Crystal & Symmetry & System & Theory & Remark & Result \\
\hline
hexagonal Ta5MoN6 & P-6, #174 & - & r2SCAN+SOC & - & density of states within about 0.4 eV of the Fermi energy 0.282 states/eV per atom \\
NiAs-type AlP & P63/mmc & In substituting for Al, 1 in 18 & GGA-PBEsol & - & density of states within about 0.4 eV of the Fermi energy 0.210 states/eV per atom \\
triclinic Sr3NiAg & P-1, #2 & - & GGA-PBEsol & - & density of states within about 0.4 eV of the Fermi energy 0.861 states/eV per atom \\
orthorhombic Hf2ZrCrN4 & Pmmm, #47 & - & r²SCAN & - & density of states within about 0.4 eV of the Fermi energy 0.311 states/eV per atom; spin polarization around the Fermi energy 9.86 %; Hill shear modulus 162.5 GPa; Young's modulus (Voigt–Reuss–Hill average) 403.1 GPa; largest local magnetic moment (spin contribution) 2.752 μB; Poisson's ratio (Hill) 0.240 \\
monoclinic In8N7As & Pm, #6 & - & r²SCAN & - & density of states within about 0.4 eV of the Fermi energy 0.053 states/eV per atom \\
tetragonal LaV2Si2C & P4/mmm, #123 & Va_V^{0} center, simulation box of 24 atoms & r²SCAN & doubtful: the cells may be in different spin or electronic states, so their differences needn't come from the stated change & density of states within about 0.4 eV of the Fermi energy 0.421 states/eV per atom \\
trigonal AgZnIn & P3m1, #156 & Sn_In center, 1-in-9 replacement & LDA & - & density of states within about 0.4 eV of the Fermi energy 0.323 states/eV per atom \\
orthorhombic Sr2Rh4BiSb3 & C222, #21 & - & HISS & doubtful: it relaxed to a cell whose proportions differ from the given one's by over 8% & density of states within about 0.4 eV of the Fermi energy 0.413 states/eV per atom \\
tetragonal Ba2Ag3ZnAl4 & P-4m2, #115 & Ba_i^{0} center, simulation box of 30 atoms & GGA-PBEsol & - & density of states within about 0.4 eV of the Fermi energy 0.521 states/eV per atom \\
MoIr5 & Amm2 & - & SCAN+rVV10 & - & density of states within about 0.4 eV of the Fermi energy 0.753 states/eV per atom \\
trigonal InAl5N5As & P3m1, #156 & - & HSE & - & density of states within about 0.4 eV of the Fermi energy 0.082 states/eV per atom \\
monoclinic YPd8Ga4 & C2/m, #12 & - & GGA-PBEsol & - & density of states within about 0.4 eV of the Fermi energy 0.409 states/eV per atom \\
tetragonal TiRhPtAu & I-4m2, #119 & - & HISS & - & density of states within about 0.4 eV of the Fermi energy 0.328 states/eV per atom \\
monoclinic ZrTi6Ge4 & C2/m, #12 & Si_Ge center (10-fold site), 1-in-12 replacement & LDA & - & density of states within about 0.4 eV of the Fermi energy 0.982 states/eV per atom \\
tetragonal CoPd2Ni9 & P4/mmm, #123 & Va_Ni^{0} center (site 2 of 4), simulation box of 48 atoms & r2SCAN+rVV10 & - & density of states within about 0.4 eV of the Fermi energy 1.095 states/eV per atom; spin polarization around the Fermi energy -73.58 %; largest local magnetic moment (spin contribution) 2.115 μB \\
tetragonal MoPd9Ag2 & P4/mmm, #123 & Cu_Pd center (site 1 of 4), 1-in-18 replacement & r²SCAN & - & density of states within about 0.4 eV of the Fermi energy 0.890 states/eV per atom \\